First-principles data

At the HSE06 level, MnNbTa (space group Imma, No. 74) (remark: doubtful: it relaxed to a cell whose proportions differ from the given one's by over 8%) shows an average volume per atom of 16.9 Å³ per atom.
At the r2SCAN level, PtRhTi2 (space group P4/mmm, No. 123) shows an average volume per atom of 15.0 Å³ per atom.